Computed values

- 3C-SiC (F-43m) containing 1.5×10²¹ cm⁻³ of substitutional Mn_Si (3.12% of the Si sublattice), periodic dopants in the neutral charge state, lattice vectors of the r2SCAN-relaxed undoped host, spin-orbit effects omitted: HSE06 on r²SCAN geometries (remark: not checked against measurements) band centre of the lowest spin-minority Mn d band within the conduction band, measured from the valence band maximum 3.23 eV, E_min(Mn d, minority spin, CB) − E_VBM 3.23 eV, top of the lowest minority-spin Mn d level in the conduction band above the valence band edge 3.23 eV, occupancy of the lowest-energy minority-spin Mn d-like state in the CB 0.0 %, Mn-projected weight of the lowest spin-minority Mn d state in the conduction band 28 %